First-principles data

Cd2YBiO6 (R3) by vdW-DF3-opt2 -> CBM effective mass 0.25 m_e
trigonal Pb6SSeTe4 (P3m1) by rVV10 (remark: doubtful) -> CBM effective mass 0.13 m_e
KTlH$_{2}$Cl$_{4}$ (I422) by vdW-DF2 -> CBM effective mass 0.60 m_e
BiRhI$_{6}$ (C2) by r2SCAN+D3(BJ) -> CBM effective mass 1.13 m_e
rhombohedral Sr2AuN (R3m) by mTASK -> CBM effective mass 0.28 m_e
RbNiAsF$_{6}$ (P3) by r2SCAN (remark: doubtful) -> CBM effective mass 7.92 m_e
KTlS (P3m1) by HSE06 -> CBM effective mass 0.29 m_e
Cs2Rb2BeP2 (R-3m) by r2SCAN -> CBM effective mass 0.33 m_e
RbLiCdS$_{2}$ (P3m1) by PBEsol+D3(BJ) -> CBM effective mass 0.20 m_e
Ca6Te2Se3 (C2/m) by MS0 (remark: doubtful) -> CBM effective mass 0.68 m_e
Rb4Au4SeS3 (Imm2) by TASK -> CBM effective mass 0.48 m_e
Ga$_{4}$AlP$_{5}$ (R3m) by optB88-vdW -> CBM effective mass 0.33 m_e
Sb$_{2}$Ti$_{4}$O$_{11}$ (C2/m) by PBEsol -> CBM effective mass 1.35 m_e
KLi$_{2}$Sb (R-3m) by TASK -> CBM effective mass 0.32 m_e
Sn$_{3}$S$_{5}$Se (P31m) by rVV10 -> CBM effective mass 0.36 m_e
Cu$_{2}$Al$_{2}$SeS$_{3}$ (Pm) by PBEsol -> CBM effective mass 0.76 m_e